Simulation summary

Calculations on Te2Se [R3m] with r2SCAN+rVV10 and r2SCAN (remark: signs depend on the cell's orientation) yield an e15 coefficient of 0.16 C/m2, an e22 coefficient of -0.94 C/m2, an e31 coefficient of -0.13 C/m2 and an e33 coefficient of -0.46 C/m2.

With DFT-r2SCAN, we obtain for Ti3Pt4Bi2Sb2 [I-42m, no. 121] (remark: signs depend on the cell's orientation) an e14 coefficient of -0.37 C/m2 and an e36 coefficient of -0.36 C/m2.

With DFT-r2SCAN, we obtain for Al2SnO4 [Ama2, no. 40] (remark: signs depend on the cell's orientation) an e15 coefficient of 0.59 C/m2, an e24 coefficient of 0.71 C/m2, an e31 coefficient of 0.60 C/m2, an e32 coefficient of 0.84 C/m2 and an e33 coefficient of 0.38 C/m2.

With DFT-r2SCAN, we obtain for Cu2InAlSe2S2 [P1] (remark: signs depend on the cell's orientation) an e31 coefficient of 0.01 C/m2, an e32 coefficient of 0.00 C/m2, an e33 coefficient of 0.00 C/m2, an e34 coefficient of 0.01 C/m2, an e35 coefficient of 0.01 C/m2 and an e36 coefficient of -0.17 C/m2.

With r2SCAN+rVV10 and r2SCAN, we obtain for Ag4Hg3Sn2Se9 [P1, no. 1] (remark: signs depend on the cell's orientation) an e21 coefficient of -0.11 C/m2, an e22 coefficient of -0.19 C/m2, an e23 coefficient of 0.03 C/m2, an e24 coefficient of 0.00 C/m2, an e25 coefficient of 0.03 C/m2 and an e26 coefficient of 0.11 C/m2.

With r2SCAN+rVV10 and HSE06, we obtain for Mg3MnSe4 [Pmn21] (remark: signs depend on the cell's orientation) an e15 coefficient of 0.15 C/m2, an e24 coefficient of 0.15 C/m2, an e31 coefficient of 0.20 C/m2, an e32 coefficient of 0.20 C/m2 and an e33 coefficient of -0.44 C/m2.

With r2SCAN+U and HSE06, we obtain for NiMnV4O12 [C2] (remark: signs depend on the cell's orientation) an e14 coefficient of -0.03 C/m2, an e16 coefficient of 0.01 C/m2, an e21 coefficient of 0.00 C/m2, an e22 coefficient of 0.05 C/m2, an e23 coefficient of 0.02 C/m2 and an e25 coefficient of -0.08 C/m2.

With DFT-r2SCAN, we obtain for Dy3CuSiSe7 [P63, no. 173] (remark: signs depend on the cell's orientation) an e14 coefficient of -0.08 C/m2, an e15 coefficient of -0.33 C/m2, an e31 coefficient of -0.38 C/m2 and an e33 coefficient of 1.57 C/m2.

Calculations on SrB2Se6 [Cmc21] with r2SCAN+rVV10 and r2SCAN (remark: signs depend on the cell's orientation) yield an e15 coefficient of 0.06 C/m2, an e24 coefficient of -0.01 C/m2, an e31 coefficient of -0.13 C/m2, an e32 coefficient of -0.17 C/m2 and an e33 coefficient of 0.21 C/m2.

With DFT-r2SCAN, we obtain for MgNbRuIn [F-43m, no. 216] (remark: signs depend on the cell's orientation) an e14 coefficient of -3.23 C/m2.

Calculations on Sr2FeGaO5 [Cmc21, no. 36] with r2SCAN+U and HSE06 (remark: signs depend on the cell's orientation) yield an e15 coefficient of -0.01 C/m2, an e24 coefficient of 0.15 C/m2, an e31 coefficient of -0.31 C/m2, an e32 coefficient of 0.42 C/m2 and an e33 coefficient of 0.54 C/m2.

With DFT-r2SCAN, we obtain for MgBeS2 [Cm, no. 8] (remark: signs depend on the cell's orientation) an e11 coefficient of 0.25 C/m2, an e12 coefficient of 0.01 C/m2, an e13 coefficient of -0.16 C/m2, an e15 coefficient of 0.06 C/m2, an e24 coefficient of -0.24 C/m2 and an e26 coefficient of 0.00 C/m2.

With DFT-r2SCAN, we obtain for Sc4Ti3O12 [P1, no. 1] (remark: signs depend on the cell's orientation) an e11 coefficient of -1.15 C/m2, an e12 coefficient of -1.55 C/m2, an e13 coefficient of -0.61 C/m2, an e14 coefficient of 0.04 C/m2, an e15 coefficient of 0.07 C/m2 and an e16 coefficient of 0.70 C/m2.

Calculations on K3Cu(CN)4 [R3c, no. 161] with DFT-r2SCAN (remark: signs depend on the cell's orientation) yield an e15 coefficient of -0.09 C/m2, an e22 coefficient of 0.17 C/m2, an e31 coefficient of -0.21 C/m2 and an e33 coefficient of 0.15 C/m2.

Calculations on CeB4O6(OH)2Cl [Cc, no. 9] with r2SCAN+U and HSE06 (remark: signs depend on the cell's orientation) yield an e11 coefficient of 0.10 C/m2, an e12 coefficient of -0.06 C/m2, an e13 coefficient of -0.18 C/m2, an e15 coefficient of 0.10 C/m2, an e24 coefficient of 0.01 C/m2 and an e26 coefficient of 0.00 C/m2.

With DFT-r2SCAN, we obtain for α-Na2S2 (remark: signs depend on the cell's orientation) an e11 coefficient of -0.06 C/m2.

Calculations on ordered Hf0.5Ti0.5O2 [P1, no. 1] with DFT-r2SCAN (remark: signs depend on the cell's orientation) yield an e11 coefficient of -0.10 C/m2, an e12 coefficient of -0.40 C/m2, an e13 coefficient of 0.04 C/m2, an e14 coefficient of 0.10 C/m2, an e15 coefficient of -0.08 C/m2 and an e16 coefficient of 1.26 C/m2.

With DFT-r2SCAN, we obtain for CaAgScF6 [P42nm, no. 102] (remark: signs depend on the cell's orientation) an e15 coefficient of 0.00 C/m2, an e31 coefficient of -0.04 C/m2 and an e33 coefficient of 0.08 C/m2.

With DFT-r2SCAN, we obtain for Na3VO3S [R3c, no. 161] (remark: signs depend on the cell's orientation) an e15 coefficient of -0.07 C/m2, an e22 coefficient of 0.08 C/m2, an e31 coefficient of -0.08 C/m2 and an e33 coefficient of 0.07 C/m2.

With DFT-r2SCAN, we obtain for BaBr2F8 [I-4] (remark: signs depend on the cell's orientation) an e14 coefficient of -0.18 C/m2, an e15 coefficient of -0.03 C/m2, an e31 coefficient of 0.13 C/m2 and an e36 coefficient of -0.41 C/m2.

With r2SCAN+U and HSE06, we obtain for CaVSi4O11 [Pna21, no. 33] (remark: signs depend on the cell's orientation) an e15 coefficient of 0.03 C/m2, an e24 coefficient of 0.05 C/m2, an e31 coefficient of 0.05 C/m2, an e32 coefficient of 0.02 C/m2 and an e33 coefficient of 0.25 C/m2.

With r2SCAN+U and HSE06, we obtain for Mn2GaCrO6 [P1, no. 1] (remark: signs depend on the cell's orientation) an e31 coefficient of -0.67 C/m2, an e32 coefficient of -0.27 C/m2, an e33 coefficient of -0.46 C/m2, an e34 coefficient of 0.34 C/m2, an e35 coefficient of -0.15 C/m2 and an e36 coefficient of 0.14 C/m2.

With r2SCAN+U and HSE06, we obtain for SrLaMo2O8 [I-4] (remark: signs depend on the cell's orientation) an e14 coefficient of -0.23 C/m2, an e15 coefficient of -0.04 C/m2, an e31 coefficient of -0.13 C/m2 and an e36 coefficient of 0.30 C/m2.

Calculations on ordered Mg0.5Hg0.5Se [Pmn21, no. 31] with r2SCAN+rVV10 and r2SCAN (remark: signs depend on the cell's orientation) yield an e15 coefficient of -0.24 C/m2, an e24 coefficient of -0.22 C/m2, an e31 coefficient of -0.29 C/m2, an e32 coefficient of -0.20 C/m2 and an e33 coefficient of 0.34 C/m2.

Calculations on CdBeSe2 [Pmc21, no. 26] with DFT-r2SCAN (remark: signs depend on the cell's orientation) yield an e15 coefficient of -0.08 C/m2, an e24 coefficient of -0.09 C/m2, an e31 coefficient of -0.07 C/m2, an e32 coefficient of -0.13 C/m2 and an e33 coefficient of 0.10 C/m2.

With r2SCAN and HSE06, we obtain for Ba6Y2PtRu3O18 [P3m1, no. 156] (remark: signs depend on the cell's orientation) an e15 coefficient of -0.01 C/m2, an e22 coefficient of 0.04 C/m2, an e31 coefficient of 0.30 C/m2 and an e33 coefficient of 0.58 C/m2.

Calculations on CuFeAlO4 [P21, no. 4] with r2SCAN+U and HSE06 (remark: signs depend on the cell's orientation) yield an e34 coefficient of 0.05 C/m2 and an e36 coefficient of 0.03 C/m2.

Calculations on Te2O5 [P21, no. 4] with DFT-r2SCAN (remark: signs depend on the cell's orientation) yield an e14 coefficient of -0.11 C/m2, an e16 coefficient of 0.02 C/m2, an e21 coefficient of -0.15 C/m2, an e22 coefficient of 0.40 C/m2, an e23 coefficient of 1.08 C/m2 and an e25 coefficient of -0.25 C/m2.

With r2SCAN+rVV10 and r2SCAN, we obtain for MgZnTe2 [Pmc21] (remark: signs depend on the cell's orientation) an e15 coefficient of -0.08 C/m2, an e24 coefficient of -0.07 C/m2, an e31 coefficient of -0.07 C/m2, an e32 coefficient of -0.08 C/m2 and an e33 coefficient of 0.08 C/m2.

With DFT-r2SCAN, we obtain for BaAu2F8 [I-4, no. 82] (remark: signs depend on the cell's orientation) an e14 coefficient of -0.13 C/m2, an e15 coefficient of -0.01 C/m2, an e31 coefficient of -0.01 C/m2 and an e36 coefficient of -0.28 C/m2.

Calculations on Zn3In2S6 [P3m1, no. 156] with r2SCAN+rVV10 and r2SCAN (remark: signs depend on the cell's orientation) yield an e15 coefficient of -0.12 C/m2, an e22 coefficient of -0.04 C/m2, an e31 coefficient of -0.22 C/m2 and an e33 coefficient of -0.79 C/m2.

Calculations on Ba5Ru2O10 [C2221, no. 20] with r2SCAN and HSE06 (remark: signs depend on the cell's orientation) yield an e14 coefficient of -0.10 C/m2, an e25 coefficient of 0.00 C/m2 and an e36 coefficient of -0.08 C/m2.